Computed values

- HfPd2Rh in P4/mmm: r2SCAN volume per atom 15.5 Å^3/atom